Within r2SCAN+U, Eu3FeO6 in Cmc21 is found to have an incompressibility of 130 GPa.